Computed values

## boron subphosphide (B6P) [R-3m, #166], (10-10) biaxial strain, ε = +2%
PBEsol results
strain energy per atom: 10.16 meV per atom
mean in-plane stress σ∥ (positive = tensile): 9.146 GPa

## In3AlN4 [R3m], +0.8% biaxial strain in the (0001) plane
GFN1-xTB (tight binding) results
strain energy per atom: 0.905 meV per atom
mean in-plane stress σ∥ (positive = tensile): 1.107 GPa

## nickel monotelluride (NiTe), 2D slab, both in-plane lattice constants changed by +1.2%
r²SCAN results
remark: doubtful
strain energy per atom: 0.981 meV per atom

## ordered GaAs0.8Sb0.2 [Imm2, #44], (010) biaxial strain, ε = +1.5%
CHGNet 0.3.0 (machine-learned potential) results
strain energy per atom: 1.162 meV per atom
mean in-plane stress σ∥ (positive = tensile): 0.562 GPa

## Ni1 Si2 Ti1 [Pmn21, #31], (001) biaxial strain, ε = +1.6%
CHGNet 0.3.0 (machine-learned potential) results
strain energy per atom: 2.607 meV per atom
mean in-plane stress σ∥ (positive = tensile): 1.696 GPa

## AuCo2BiO4 [C2/m], -1% biaxial strain in the (001) plane
PET-OMat-S (machine-learned potential) results
strain energy per atom: 2.540 meV per atom
mean in-plane stress σ∥ (positive = tensile): -3.276 GPa

## Li4H4SeSO10 [P1], -0.5% uniaxial strain along [100]
PBEsol results
strain energy per atom: 0.109 meV per atom
applied uniaxial stress (σ > 0 for tension): -0.213 GPa

## NbW2Mo2 [Cm], +2.4% biaxial strain in the (001) plane
PET-MAD-S 1.6 (machine-learned potential) results
strain energy per atom: 19.74 meV per atom
mean in-plane stress σ∥ (positive = tensile): 8.101 GPa

## SnGeSb4Te8 [P2/m], +1.5% uniaxial strain along [100], other dimensions held
rev-vdW-DF2 results
strain energy per atom: 1.644 meV per atom
applied uniaxial stress (σ > 0 for tension): 1.101 GPa

## orthorhombic MnP [Pnma], +1.5% uniaxial strain along [010]
PET-OMat-S (machine-learned potential) results
strain energy per atom: 1.524 meV per atom
applied uniaxial stress (σ > 0 for tension): 2.592 GPa

## Cr1 Hf1 Zr2 [Pmmm, #47], -3% biaxial strain in (010), no Poisson relaxation
MACE-MPA-0 (machine-learned potential) results
strain energy per atom: 24.15 meV per atom
mean in-plane stress σ∥ (positive = tensile): -6.309 GPa

## Sn4S5Se3, sheet, +2.4% biaxial strain in its plane
PBEsol results
strain energy per atom: 10.98 meV per atom
mean in-plane 2D stress (positive = tensile): 1.879 N/m

## hafnium trisulphide (HfS3), 2D slab, both in-plane lattice constants changed by +2.4%
PBEsol results
strain energy per atom: 10.06 meV per atom
mean in-plane 2D stress (positive = tensile): 2.970 N/m

## B20 MnSi [P213], -1.5% biaxial strain in the (001) plane
PBE results
remark: doubtful
strain energy per atom: 7.830 meV per atom

## ordered Cu3Sn0.5Si0.5 [Pmm2, #25], +2.4% axial strain in the [010] direction
PET-OMAD-S (machine-learned potential) results
strain energy per atom: 1.280 meV per atom
applied uniaxial stress (σ > 0 for tension): 1.289 GPa

## Co1 Li2 O4 Rh1 [C2/m, #12], (100) biaxial strain, ε = -1%
PBE results
strain energy per atom: 2.115 meV per atom
mean in-plane stress σ∥ (positive = tensile): -3.623 GPa

## cubic diamond (carbon), (111) biaxial strain, ε = -0.5%
r2SCAN+D3(BJ) results
strain energy per atom: 1.388 meV per atom
mean in-plane stress σ∥ (positive = tensile): -6.662 GPa

## Zr2Ti3N5 [I4/mmm], -0.75% biaxial strain in the (001) plane
PET-MAD-S 1.6 (machine-learned potential) results
strain energy per atom: 2.225 meV per atom
mean in-plane stress σ∥ (positive = tensile): -4.510 GPa

## Hg2SSe [P3m1], -3.6% biaxial strain in the (0001) plane, other dimensions held
Stillinger-Weber (force field) results
strain energy per atom: 30.60 meV per atom
mean in-plane stress σ∥ (positive = tensile): -5.461 GPa

## GaAlNP [P3m1], -1% biaxial strain in the (0001) plane
PBE results
strain energy per atom: 2.137 meV per atom
mean in-plane stress σ∥ (positive = tensile): -2.237 GPa

## Cd1 Ge1 O7 Si1 Sn1 [P1, #1], (001) biaxial strain, ε = +1%
SevenNet-0+D3(BJ) (machine-learned potential) results
strain energy per atom: 1.530 meV per atom
mean in-plane stress σ∥ (positive = tensile): 1.919 GPa

## LiCaAlP2 [Pmmm], -2.25% biaxial strain in the (001) plane, other dimensions held
PBE results
remark: doubtful
strain energy per atom: 7.519 meV per atom

## monoclinic WO3 [P21/c], +2% uniaxial strain along [010], other dimensions held
PET-MAD-S 1.6 (machine-learned potential) results
strain energy per atom: 1.624 meV per atom
applied uniaxial stress (σ > 0 for tension): 1.645 GPa

## Co8 Ta3 Ti1 [P3m1, #156], +1.5% axial strain in the [0001] direction
MACE-MPA-0 (machine-learned potential) results
strain energy per atom: 1.718 meV per atom
applied uniaxial stress (σ > 0 for tension): 2.908 GPa

## Bi2 Pd2 Sr1 Zr1 [R3m, #160], uniaxial ε_[1-100] = +1%, ε⊥ = 0
PET-OMAD-S (machine-learned potential) results
strain energy per atom: 0.949 meV per atom
applied uniaxial stress (σ > 0 for tension): 1.194 GPa

## Ba1 Br1 N1 Na2 [P4/mmm, #123], +3% biaxial strain in (110), no Poisson relaxation
MACE-MPA-0 (machine-learned potential) results
strain energy per atom: 11.45 meV per atom
mean in-plane stress σ∥ (positive = tensile): 2.180 GPa

## Ge3 Hf1 N8 Si1 Sn1 [Pm, #6], +0.75% axial strain in the [100] direction
MACE-MPA-0 (machine-learned potential) results
strain energy per atom: 0.182 meV per atom
applied uniaxial stress (σ > 0 for tension): 0.608 GPa

## Ru3 Ta1 [Pm-3m, #221], +1% axial strain in the [110] direction
PET-OMat-S (machine-learned potential) results
strain energy per atom: 1.359 meV per atom
applied uniaxial stress (σ > 0 for tension): 2.896 GPa

## pre-perovskite PbTiO3 [I4/m], +1.2% biaxial strain in the (001) plane
SevenNet-l3i5 (machine-learned potential) results
strain energy per atom: 0.925 meV per atom
mean in-plane stress σ∥ (positive = tensile): 0.771 GPa

## m-zirconium(IV) oxide, (001) biaxial strain, ε = -3%
PBEsol results
strain energy per atom: 26.56 meV per atom
mean in-plane stress σ∥ (positive = tensile): -11.97 GPa

## Al2 Ga2 O8 Si1 [C2/m, #12], uniaxial ε_[100] = +1.6%, ε⊥ = 0
PET-OMat-S (machine-learned potential) results
strain energy per atom: 1.737 meV per atom
applied uniaxial stress (σ > 0 for tension): 3.364 GPa

## ordered Sb2S1.5Te1.5 [C2/m, #12], (001) biaxial strain, ε = +2%
PBE+D3(BJ) results
strain energy per atom: 4.227 meV per atom
mean in-plane stress σ∥ (positive = tensile): 1.150 GPa